Within Meep, on r2SCAN, CrB-type SrSi (space group Cmcm, no. 63) (gap: HSE06, wavelength: 260, period: 100, width: 30, height: 150) is found to have a wire-grid ER (260 nm) of 25.9 dB and a transmittance of the wire-grid polarizer at 260 nm of 48 %.